Computed values

r²SCAN run on lanthanum aluminum iridium oxide LaAlIrO6 [P-31c, trigonal] finished: minimum aluminum–oxygen bond distance d_min = 1.90 angstrom, minimum iridium–oxygen bond distance d_min = 1.93 angstrom, minimum lanthanum–oxygen bond distance d_min = 2.44 angstrom
r²SCAN run on LiSr3RuO6 [R-3c] finished: minimum ruthenium–oxygen bond distance d_min = 1.96 angstrom, minimum lithium–oxygen bond distance d_min = 2.26 angstrom, minimum strontium–oxygen bond distance d_min = 2.49 angstrom